compound, system, functional, remark, "core-level N 1s binding-energy shift (relative to N bonded to 2 C and Si in gaseous SiH3(NMe2), after adding the adsorbate-free surface's work function) [eV]"
Si-terminated bare CoSi2(111) surface (outermost trilayer Si-Co-Si), "N atom (bonded to 2 C and Si, and to Si of the surface) of intact adsorbed SiH3(NMe2), adsorbed at a surface density of 0.91 × 10¹⁴ per cm²", RPBE ΔSCF on r²SCAN+rVV10 geometries, "not checked against measurements; at best metastable, as a reacted form is lower", 0.65